DFT results

polar Pca2₁ ZrO2 containing Ga on 12.5% of cation sites together with compensating O-site vacancies on 3.12% of O sites, relaxed lattice parameters and positions (zero stress), one Zr28Ga4O62 SQS, no configurational averaging / r2SCAN+rVV10 (remark: the polar phase is strongly distorted) / average AIM (Bader) charge of Ga 2.00 e / average AIM (Bader) charge of Zr 2.68 e / average AIM (Bader) charge of O -1.34 e